DFT results

According to RPBE on rescaled r²SCAN geometries, a sulfur interstitial defect (S_i) in Rh (space group #225) (under 1 bar of S2, if no compound forms) (remark: not checked against measurements) has a log10 of the solubility in S atoms per host atom (100 °C) of -23.4, a log10 of the solubility in S atoms per host atom (400 °C) of -15.4 and a log10 of the solubility in S atoms per host atom (800 °C) of -11.6.

At the r2SCAN level, a sulfur interstitial defect (S_i) in Al2Cu (space group #140) (under 1 bar each of H2S and H2, if no compound forms) (remark: not checked against measurements) shows a log10 of the solubility in S atoms per host atom (100 °C) of -10.9, a log10 of the solubility in S atoms per host atom (400 °C) of -7.4 and a log10 of the solubility in S atoms per host atom (800 °C) of -5.7.

According to PBEsol on rescaled r²SCAN geometries, a sulfur interstitial defect (S_i) in AlRu (space group #221) (under 1 bar each of H2S and H2, if no compound forms) (remark: not checked against measurements) has a log10 of the solubility in S atoms per host atom (100 °C) of -40.9, a log10 of the solubility in S atoms per host atom (400 °C) of -24.0 and a log10 of the solubility in S atoms per host atom (800 °C) of -16.0.

According to r2SCAN, a sulfur interstitial defect (S_i) in AlTi (space group #123) (under 1 bar each of H2S and H2, if no compound forms) (remark: not checked against measurements; run without spin, though r2SCAN would give the crystal moments) has a log10 of the solubility in S atoms per host atom (100 °C) of -11.6, a log10 of the solubility in S atoms per host atom (400 °C) of -7.8 and a log10 of the solubility in S atoms per host atom (800 °C) of -6.0.

According to r²SCAN+rVV10 on rescaled r²SCAN geometries, a sulfur interstitial defect (S_i) in Pd (space group #225) (under 1 bar of S2, if no compound forms) (remark: not checked against measurements; run without spin, though r2SCAN would give the crystal moments; beyond the dilute limit, so only a formal value) has a log10 of the solubility in S atoms per host atom (100 °C) of 2.1 and a log10 of the solubility in S atoms per host atom (400 °C) of -1.2.

According to RPBE on rescaled r²SCAN geometries, the S–vacancy complex in Ir (space group #225) (vacancies in equilibrium, under 1 bar each of H2S and H2, if no compound forms) (remark: not checked against measurements) has a log10 of the solubility in S atoms per host atom (100 °C) of -37.5, a log10 of the solubility in S atoms per host atom (400 °C) of -21.4 and a log10 of the solubility in S atoms per host atom (800 °C) of -13.8.